| crystal | system | theory | remark | NQCC C_Q for ¹⁷O [MHz] |
|---|---|---|---|---|
| low-density non-crystalline InGaZnO4 (mass density 5.24 g/cm³) | O atom (bonded to 4 Zn; 3.85 Å from the defect) at interstitial H (charge +1; as a hydroxyl; nearest metals Ga at 2.4 Å, Zn at 2.5 Å, In at 2.9 Å, Zn at 2.9 Å and Zn at 3.0 Å) | LAK on r2SCAN geometries | such values missed their lab check; a learned potential made the glass; includes a lasting rearrangement of the glass | 1.26 |